First-principles data

| Compound | Symmetry | Functional | ⟨ħω_p⟩ [eV] |
|---|---|---|---|
| Ca₂Zn₃Al₅ | #72 | r2SCAN, from the Fermi surface | 4.56 |
| beta-MoGe2 | I4/mmm | r2SCAN, from the Fermi surface | 2.21 |